First-principles data

[HSE06 on r²SCAN geometries] amorphous mixed oxide of indium, gallium and zinc in the atomic proportions 1:4:1, Ga atom (bonded to 4 O; 3.16 Å from the defect) at interstitial H (charge +1; as a hydroxyl; nearest metals Ga at 2.5 Å, Ga at 2.6 Å, Ga at 2.6 Å, Ga at 3.1 Å and Ga at 3.2 Å) (remark: such values missed their lab check; a learned potential made the glass): quadrupole coupling C_Q of ⁷¹Ga = 18.8 MHz
[r²SCAN] amorphous Ga-Zn oxide (Ga:Zn = 1:1), Ga atom (bonded to 4 O at 1.81 to 1.87 Å) (the 3rd highest in coupling of 3 such), defect-free, quenched sample 8 (remark: such values missed their lab check; a learned potential made the glass): quadrupole coupling C_Q of ⁷¹Ga = 9.2 MHz, field-gradient asymmetry η = 0.69
[HSE06 on r²SCAN geometries] a-Ga-Zn-O (cation ratio Ga:Zn = 5:1), Ga atom (bonded to 4 O at 1.83 to 1.88 Å), quenched sample no. 5, free of defects (remark: such values missed their lab check; a learned potential made the glass): quadrupole coupling C_Q of ⁷¹Ga = -7.7 MHz
[LAK on r²SCAN geometries] amorphous In-Ga oxide (In:Ga = 1:5), Ga atom (bonded to 5 O; 3.03 Å from the defect) at interstitial H (charge -1; as H on metal; nearest metals In at 1.8 Å, Ga at 2.5 Å, Ga at 2.7 Å, Ga at 2.9 Å and Ga at 3.0 Å) (remark: such values missed their lab check; a learned potential made the glass; usually not the lowest form at this charge): quadrupole coupling C_Q of ⁷¹Ga = -17.3 MHz
[HSE06 on r²SCAN geometries] a-Ga-Zn-O (cation ratio Ga:Zn = 2:1), Ga atom (bonded to 4 O; 3.57 Å from the defect) at an O vacancy (charge +2; the missing O was bonded to 2 Ga and 1 Zn; nearest metals Zn at 2.6 Å, Zn at 3.0 Å, Ga at 3.1 Å, Ga at 3.2 Å and Ga at 3.6 Å) (remark: such values missed their lab check; a learned potential made the glass): quadrupole coupling C_Q of ⁷¹Ga = -7.9 MHz
[r²SCAN] a-In-Ga-O (cation ratio In:Ga = 1:2), Ga atom (bonded to 4 O at 1.85 to 1.86 Å), quenched sample no. 6, free of defects (remark: such values missed their lab check; a learned potential made the glass; the sign means little, as η is near 1): quadrupole coupling C_Q of ⁷¹Ga = -12.2 MHz, field-gradient asymmetry η = 0.94
[HSE06 on r²SCAN geometries] Ga₂O₃ with an amorphous structure, Ga atom (bonded to 4 O at 1.77 to 1.90 Å), quenched sample no. 8, free of defects (remark: such values missed their lab check; a learned potential made the glass): quadrupole coupling C_Q of ⁷¹Ga = 20.7 MHz
[r²SCAN] amorphous In-Ga-Zn oxide (In:Ga:Zn = 2:3:1), Ga atom (with a share of the trapped electrons; neighbours O at 1.87, 1.89 and 1.91 Å; nearest metal In at 2.62 Å; 1.72 Å from the defect) at an O vacancy holding one H (charge -1; as H on metal; the missing O was bonded to 1 In and 2 Ga; nearest metals Ga at 1.7 Å, In at 1.8 Å, Ga at 2.1 Å, Ga at 3.0 Å and Ga at 3.5 Å) (remark: such values missed their lab check; a learned potential made the glass; the structure isn't a minimum in HSE06; metals trap two of the electrons, and in HSE06 such forms are almost never as stable as charge +1; includes a lasting rearrangement of the glass): quadrupole coupling C_Q of ⁷¹Ga = -13.5 MHz, field-gradient asymmetry η = 0.15